First-principles data

## bare Ru(0001), reaction Ru(EtCp)2 → Ru(EtCp)* + EtCp* (dissociative adsorption), 1.01 nm² cell
r2SCAN+rVV10 results
remark: this method missed its lab check on barriers; a higher saddle may lie on the way; crowded by its periodic images; the saddle covers only a later part of the step; the saddle covers only part of the step
reverse reaction barrier: 1.61 eV

## polar o-HfO₂ with 12.5% of the cations replaced by Gd and 3.12% of the O sites left vacant as compensation, -2% biaxially strained (111) film, disorder represented by a single Hf₂₈Gd₄O₆₂ SQS, concerted polarization flip via Pbcm as the oxygens pass between cations from one side of their plane to the other
r2SCAN+rVV10 results
average anion displacement during polarization switching, measured against the cations: 0.769 Å
path-averaged Z* per anion: -2.01 e

## adsorbate-free rutile-type TiO₂(110), ordered monolayer of the sulfonic acid C8H18O3S (R-SO3H → RSO3* + H*, R = octyl, H* on a surface anion), molecular coverage 2.61 nm⁻², 1 per periodic cell
r2SCAN+rVV10 on rev-vdW-DF2 geometries results
remark: not checked against measurements; sensitive to the slab's thickness
monolayer formation energy per molecule from the uncoated substrate and the vapor (negative values favorable): -3.02 eV

## Al(acac)(CH3) adsorbed on Al-terminated NiAl(100), acac: acetylacetonate
optB88-vdW//rev-vdW-DF2 results
remark: the same calculation in rev-vdW-DF2 missed its lab check
formation energy ΔE_f with respect to solid aluminum and gaseous CH₄, H₂O and H₂: 0.60 eV